First-principles data

Calculations on HfLiSe2 in P-3m1, #164 with r²SCAN+rVV10 yield an atomic volume of 19.5 A^3/atom.
Calculations on Cu4O3 in I41/amd with r²SCAN+U yield a MFP above which phonons contribute half of κ_L at 300 K from the Boltzmann transport equation with r²SCAN+U of 45.7 nm and a Γ_4ph/Γ_total of heat-carrying phonons at 300 K (r2SCAN+U, BTE) of 14.7 %.
With DFT-r2SCAN, we obtain for the (110) facet of RhRuHfSc in F-43m, #216 a surface energy γ of 2.15 J/m².
With DFT-r2SCAN, we obtain for the (121) surface of Zr6ZnO in P-1 a surface energy γ of 1.63 J/m².
Calculations on chalcopyrite TlCuS2 in I-42d with DFT-r2SCAN yield a shear modulus G of 23 GPa and a modulus of elasticity in tension of 62 GPa.
Calculations on ordered Sr0.2Ca0.8O in C2/m, #12 with PBEsol, with HSE06's band energies yield a τ_m (electrons) of 25 fs, an electron mobility along the highest-mobility axis (full matrix elements) of 81 cm2/V·s, a magnitude of the thermoelectric power α for electron doping of 10¹⁸ cm⁻³ within that model of 480 μV/K, an n-type density-of-states effective mass from HSE06 bands of 1.14 m_0 and a product of the electron mobility and the 3/2 power of the relative DOS effective mass of 94 cm2/V·s.
With DFT-r2SCAN, we obtain for InCuTi2 in P4/mmm, #123 a calculated band gap of 0.00 eV.
With DFT-HSE06, we obtain for Bi3SbTe6 in P21/m an atomic volume of 36.5 A^3/atom.
Calculations on In2BeS4 in I-42m, #121 with r²SCAN+rVV10 yield an atomic volume of 22.4 A^3/atom.
With DFT-r2SCAN, we obtain for V5Ge3 in I4/mcm, #140 a density of 7.08 g/cm3, an energy above the lowest-energy combination of other phases of -34 meV per atom, a cohesion energy of 4.80 eV atom⁻¹ and a DOS(E_F) of 0.34 per eV per atom.
With DFT-HSE06, we obtain for GaHg2CuS4 in I-42m, #121 an atomic volume of 22.3 A^3/atom.
Calculations on yttrium sesquisulfide in C2/m, #12 with DFT-r2SCAN yield a shear modulus G of 25 GPa and a modulus of elasticity in tension of 64 GPa.